Q: What does r²SCAN give for Pt7TiCa2As2P [I-4m2]?
A: The density ρ is 12.18 g/cm^3, the ΔE vs. competing phases is 4 meV/atom, the cohesive energy per atom is 5.41 eV/atom and the electronic DOS g(EF) is 0.35 per eV per atom.

Task: estimate the r²SCAN result for 6H-Ru2InBa3O9.
Answer: density ρ 6.85 g/cm^3, ΔE vs. competing phases -2 meV/atom and cohesive energy per atom 5.27 eV/atom

Task: estimate the r²SCAN result for NiZn9Mg17O27 [R3m].
Answer: density ρ 4.87 g/cm^3, ΔE vs. competing phases 36 meV/atom and cohesive energy per atom 4.72 eV/atom

Q: What does r²SCAN give for SnTh3 [Pm-3m]?
A: The density ρ is 11.22 g/cm^3, the ΔE vs. competing phases is 40 meV/atom, the cohesive energy per atom is 5.61 eV/atom and the electronic DOS g(EF) is 1.19 per eV per atom.

Task: estimate the r²SCAN result for TaCoIr [P63/mmc].
Answer: density ρ 17.21 g/cm^3, ΔE vs. competing phases 1 meV/atom, cohesive energy per atom 7.04 eV/atom and electronic DOS g(EF) 0.58 per eV per atom

Q: What does r²SCAN give for Ga4Pd7Sm3 [Immm]?
A: The density ρ is 9.51 g/cm^3, the ΔE vs. competing phases is 28 meV/atom and the electronic DOS g(EF) is 0.33 per eV per atom.

Q: What does r2SCAN+rVV10 give for CaC12 [P6/mmm]?
A: The density ρ is 2.48 g/cm^3, the ΔE vs. competing phases is 28 meV/atom, the cohesive energy per atom is 7.32 eV/atom and the electronic DOS g(EF) is 0.19 per eV per atom.

When LiInTe2 (I-42d) is measured, the density is 4.87 g/cm³ (tetragonal).
Q: What does r²SCAN give for chalcopyrite lithium indium telluride [I-42d]?
A: The density ρ is 4.69 g/cm^3, the ΔE vs. competing phases is -39 meV/atom and the cohesive energy per atom is 2.91 eV/atom.

In experiments on CuGaSe2 (I-42d), the density is 5.56 g/cm³ (chalcopyrite) and the cohesive energy is 3.456 eV per atom (heat of atomization).
Q: What does r²SCAN give for chalcopyrite copper gallium diselenide [I-42d]?
A: The density ρ is 5.53 g/cm^3, the ΔE vs. competing phases is -42 meV/atom and the cohesive energy per atom is 3.52 eV/atom.

Task: estimate the r²SCAN result for LiCa26O27 [Fm-3m].
Answer: density ρ 3.32 g/cm^3, ΔE vs. competing phases 25 meV/atom, cohesive energy per atom 5.58 eV/atom and electronic DOS g(EF) 0.26 per eV per atom

Q: What does r²SCAN give for SnPdSc [P-62c]?
A: The density ρ is 7.70 g/cm^3, the ΔE vs. competing phases is -37 meV/atom, the cohesive energy per atom is 4.68 eV/atom and the electronic DOS g(EF) is 0.33 per eV per atom.

Task: estimate the r²SCAN result for Zn5Y [P6/mmm].
Answer: density ρ 6.95 g/cm^3, ΔE vs. competing phases -5 meV/atom, cohesive energy per atom 2.26 eV/atom and electronic DOS g(EF) 0.30 per eV per atom

Task: estimate the r²SCAN result for LaSbO4 [P21/c].
Answer: density ρ 6.52 g/cm^3, ΔE vs. competing phases -43 meV/atom and cohesive energy per atom 5.53 eV/atom

Task: estimate the r2SCAN+rVV10 result for antiperovskite InSc3N [Pm-3m].
Answer: density ρ 5.00 g/cm^3, ΔE vs. competing phases -115 meV/atom, cohesive energy per atom 5.33 eV/atom and electronic DOS g(EF) 0.47 per eV per atom

Q: What does r²SCAN give for Cu7Pu2 [Cmcm]?
A: The density ρ is 11.28 g/cm^3, the ΔE vs. competing phases is 11 meV/atom, the cohesive energy per atom is 3.82 eV/atom and the electronic DOS g(EF) is 0.75 per eV per atom.

Q: What does r2SCAN+rVV10 give for Mg3CdS4 [Pm-3m]?
A: The density ρ is 3.56 g/cm^3, the ΔE vs. competing phases is 34 meV/atom and the cohesive energy per atom is 3.82 eV/atom.

Q: What does r2SCAN+rVV10 give for GaCu2Te3 [Imm2]?
A: The density ρ is 6.16 g/cm^3, the ΔE vs. competing phases is -2 meV/atom, the cohesive energy per atom is 3.37 eV/atom and the electronic DOS g(EF) is 0.42 per eV per atom.

Q: What does r2SCAN+rVV10 give for AlInCdS4 [I-4]?
A: The density ρ is 3.75 g/cm^3, the ΔE vs. competing phases is 25 meV/atom and the cohesive energy per atom is 3.82 eV/atom.

Task: estimate the r²SCAN result for Ti2HfP [Cmcm].
Answer: density ρ 7.66 g/cm^3, ΔE vs. competing phases -23 meV/atom, cohesive energy per atom 5.72 eV/atom and electronic DOS g(EF) 0.71 per eV per atom

Experimentally, Ca2SiO4 (P21/c) has a density of 3.27 g/cm³ (β, 298 K).
Q: What does r²SCAN give for beta-Ca2SiO4 [P21/c]?
A: The density ρ is 3.33 g/cm^3, the ΔE vs. competing phases is 14 meV/atom and the cohesive energy per atom is 6.20 eV/atom.

When CaAl2O4 (P21/c) is measured, the density is 2.98 g/cm³.
Task: estimate the r²SCAN result for monocalcium aluminate [P2_1].
Answer: density ρ 2.94 g/cm^3, ΔE vs. competing phases 15 meV/atom and cohesive energy per atom 6.26 eV/atom

Task: estimate the r²SCAN result for ZnMg4Se5 [Cmc2_1].
Answer: density ρ 3.63 g/cm^3, ΔE vs. competing phases 7 meV/atom and cohesive energy per atom 3.44 eV/atom

Task: estimate the r²SCAN result for FeThC [P4_2/mmc].
Answer: density ρ 9.56 g/cm^3, ΔE vs. competing phases 41 meV/atom, cohesive energy per atom 6.34 eV/atom and electronic DOS g(EF) 0.41 per eV per atom

Task: estimate the r²SCAN result for Sc4N2S3 [C2/m].
Answer: density ρ 3.22 g/cm^3, ΔE vs. competing phases 43 meV/atom and cohesive energy per atom 5.99 eV/atom

Q: What does r2SCAN+rVV10 give for In3PSe2S [Cm]?
A: The density ρ is 5.68 g/cm^3, the cohesive energy per atom is 3.34 eV/atom and the electronic DOS g(EF) is 0.152 per eV per atom.

Task: estimate the r2SCAN+U result for FeBiDy2O7 [Imma].
Answer: density ρ 8.32 g/cm^3 and ΔE vs. competing phases 24 meV/atom

Task: estimate the r2SCAN+U result for SnMn2MgO6 [R3].
Answer: density ρ 5.35 g/cm^3 and ΔE vs. competing phases 53 meV/atom

Q: What does r²SCAN give for Cu3GeSe4 [Pmn2_1]?
A: The density ρ is 5.70 g/cm^3, the ΔE vs. competing phases is 9 meV/atom, the cohesive energy per atom is 3.51 eV/atom and the electronic DOS g(EF) is 0.46 per eV per atom.

Task: estimate the r²SCAN result for BaAl2Si2 [P-3m1].
Answer: density ρ 3.39 g/cm^3, ΔE vs. competing phases 28 meV/atom, cohesive energy per atom 4.06 eV/atom and electronic DOS g(EF) 0.11 per eV per atom

Task: estimate the r2SCAN+D4 result for Ag4Ta7NbF48 [P1].
Answer: density ρ 5.18 g/cm^3 and ΔE vs. competing phases -1 meV/atom

Task: estimate the optB86b-vdW result for BiLaO2I2 [Pmma].
Answer: density ρ 6.89 g/cm^3 and ΔE vs. competing phases 6 meV/atom

Task: estimate the r2SCAN+rVV10 result for IST [Immm].
Answer: density ρ 6.92 g/cm^3, ΔE vs. competing phases 43 meV/atom, cohesive energy per atom 2.94 eV/atom and electronic DOS g(EF) 0.27 per eV per atom